First-principles data

crystal  space group  method  plasma frequency ωp [eV]  root-mean-square Fermi velocity [×10⁵ m/s]  ρλ [×10⁻¹⁶ Ω m²]  smallest intraband plasma frequency [eV]  maximum plasma frequency [eV]  ρ0λ along the best axis [×10⁻¹⁶ Ω m²]
Ru2HfIn  P4/mmm  DFT (r2SCAN)  4.62  5.26  12.6  4.15  5.43  9.86
Rb2Tl2Te2S  C2/m  r2SCAN+rVV10  0.95  4.13  257  0.33  1.45  118
LaRhIr2  R-3m  DFT (r2SCAN)  3.22  2.74  13.9  2.99  3.33  13.2
Ca2Pd4Sn3Ge  P-4m2  DFT (r2SCAN)  5.20  7.13  13.3  3.49  5.87  10.2
W5RuIr6  Immm  DFT (r2SCAN)  4.90  5.07  11.7  4.24  5.49  9.30
LaMgIn3  I-4m2  DFT (r2SCAN)  3.84  4.91  18.1  3.46  4.50  12.5
Hf6AlSn  P4/mmm  DFT (r2SCAN)  2.99  3.04  18.5  2.54  3.19  16.4
Ta4W3Al  Pmmm  DFT (r2SCAN)  4.01  4.61  15.2  3.30  5.04  9.91
Sr2LaPt4Sn3  P-4m2  DFT (r2SCAN)  3.26  4.78  23.4  2.26  3.65  18.9
VMoP2  P-3m1  DFT (r2SCAN)  4.06  4.40  14.7  3.64  4.79  10.6
BaLaPd2Zn2  P-3m1  DFT (r2SCAN)  3.91  4.24  16.2  2.48  4.45  13.4
Mg3Pd7P4  C2/m  DFT (r2SCAN)  3.42  4.03  18.7  2.76  3.94  13.9
Sc6GeSe3S2  C2/m  DFT (r2SCAN)  3.87  5.02  17.3  3.26  4.16  15.2
Rh3GaB  P6_3/mmc  DFT (r2SCAN)  4.09  3.35  10.9  3.91  4.43  9.51
Sr2Pd  Pnma  DFT (r2SCAN)  2.16  3.95  43.5  2.01  2.34  37.8
Ca2Zn3Ga5  Ibam  DFT (r2SCAN)  4.91  7.76  17.0  4.51  5.29  15.9
Sr2MgPd4P3  P-4m2  DFT (r2SCAN)  3.76  4.54  16.9  3.25  4.00  14.4
Y3Au4  R-3  DFT (r2SCAN)  2.32  3.14  31.8  2.26  2.43  27.1
SrPtSb  P63/mmc  r2SCAN+rVV10  4.67  6.49  16.7  1.89  5.56  12.5
ScFeAl  Imma  DFT (r2SCAN)  3.73  3.44  15.0  3.10  4.01  13.1
CuAu6  P4/mmm  DFT (r2SCAN)  5.86  10.2  15.8  5.84  5.90  15.2
BaCo2In9  P6/mmm  DFT (r2SCAN)  2.85  6.43  40.3  2.64  3.22  31.5
Ta2NiTeSe4  Cmcm  r2SCAN+rVV10  1.43  2.82  73.3  0.50  2.19  33.9
TiVCu  P4/nmm  DFT (r2SCAN)  2.99  2.47  14.7  1.93  3.40  11.2
La8P3OTe4  R-3m  r2SCAN+rVV10  2.40  3.71  34.9  1.58  2.72  27.7
BaSrPtZn  R3m  r2SCAN+rVV10  2.60  4.21  34.1  2.57  2.65  33.6
ScCoSn  P4/nmm  DFT (r2SCAN)  2.57  3.01  25.4  2.06  2.79  21.0
Sc2Ga2Sn  P4/mbm  DFT (r2SCAN)  3.07  4.45  25.3  3.02  3.10  22.3
Sc4RhIr  C2/c  DFT (r2SCAN)  2.24  2.14  23.0  1.83  2.86  15.3
Sr2Rh7P6  P-421m  DFT (r2SCAN)  2.26  2.54  27.2  1.51  3.28  12.9
Sr2CaPd4Ga3  P-4m2  DFT (r2SCAN)  3.94  4.91  16.3  3.50  4.14  14.6
YCuSi  P-6m2  DFT (r2SCAN)  4.36  5.22  14.6  3.61  4.69  13.7